{"compound": "alpha-quartz germania", "space_group": "No. 152", "system": "Ge-site Y, net magnetization 1 μB (q = 0), 0 μB (q = -1)", "method": "HISS", "remark": "the same atoms are lower as another defect; one vibration describes it poorly; such values missed their lab check", "Huang–Rhys factor on the q = 0 potential energy surface, starting from the q = -1 structure": 77, "ħω_eff, charge state q = 0, along the 0/-1 configuration coordinate [meV]": 17, "Huang–Rhys factor on the q = -1 potential energy surface, starting from the q = 0 structure": 94, "ħω_eff, charge state q = -1, along the 0/-1 configuration coordinate [meV]": 21, "spectral width of the emission at T = 0 K (e⁻ capture, initial q = 0) [eV]": 0.47, "spectral width of the emission at T = 0 K (h⁺ capture, initial q = -1) [eV]": 0.45}